Computed values

We ran DFT-r2SCAN on SrZrSi2O7 (P21/c) and found that its magnetic moment per atom is 0.00 μB per atom.